First-principles data

Compound; Symmetry; Case; Theory; Remark; Result
coincidence interface of Si-terminated CoSi2(111) with Ta-terminated WC-type TaN(0001); -; matched at 7:12 surface cells, rotated by 10.9°, TaN strained by -2.2% and -2.2%; PBEsol; "the same calculation in r2SCAN missed its lab check; an idealized interface"; work of adhesion, Wad 4.01 J/m^2
gas-phase reaction SiF3CH3 → SiF3CH2 + H; -; -; PBE0-D3(BJ); not checked against measurements; "ΔH_298K of reaction 419.7 kJ mol⁻¹; entropy of reaction at 298 K and 1 bar 135 J/(mol K)"
B1 yttrium monophosphide; -; r2SCAN structure; LAK + Boltzmann transport with a constant relaxation time; "the same calculation in r2SCAN missed its lab check on Hall coefficients for a constant mean free path; its Fermi surface is small, so slight doping could change this greatly"; weak-field ordinary Hall coefficient at 295 K -57.6 ×10⁻¹⁰ m³/C
a-In-Ga-O (cation ratio In:Ga = 1:1); -; "In atom (bonded to 4 O; to 5 O without the defect; 2.25 Å from the defect) at an O vacancy holding two H (charge +2; as one H on metal and a hydroxyl; the missing O was bonded to 2 In and 1 Ga; nearest metals Ga at 1.9 Å, In at 2.3 Å, In at 2.3 Å, Ga at 3.6 Å and In at 3.7 Å)"; HSE06 on r2SCAN geometries; "such values missed their lab check, which had only other elements; a learned potential made the glass"; C_Q(¹¹⁵In) -253 MHz
reaction Co(Me-amd)2* → Co(Me-amd)* + Me-amd* on Co/Si-terminated CoSi(100); -; Me-amd: N,N'-dimethylacetamidinate; rev-vdW-DF2; "this method missed its lab check; the barrier may be far too high, as the path may not begin at the reactant's lowest pose; DFT didn't follow the whole path"; "Ea from the adsorbed reactant 1.56 eV; transition-state energy relative to the gas-phase reactant -3.29 eV"
gas-phase reaction Ir(Me-amd)(CO)2 + NH3 → Ir(NH2)(CO)2 + HMe-amd; -; Me-amd: N,N'-dimethylacetamidinato; ωB97M(2)//PBE0-D3(BJ); not checked against measurements; ΔH_298K for the reaction 131.2 kJ mol⁻¹
4H-SiC; P63mc; interstitial Au, net spin 1 μB at charge 0 and 0 μB at charge -1, in a metastable form at charge 0; HSE06; "one charge is never the lowest (negative U); such barriers missed their lab check, and real ones can be far lower"; "classical activation energy for electron capture at charge 0, from the CC diagram 0.23 eV; Marcus barrier for electron capture in charge state 0 0.16 eV; Eb (Marcus), hole capture, q = -1 1.66 eV"
aluminum trichloride; C2/m; -; RPBE//rev-vdW-DF2; not checked against measurements; harmonic formation enthalpy at 298 K relative to solid Al and gaseous Cl2 at 1 bar -1.409 eV per atom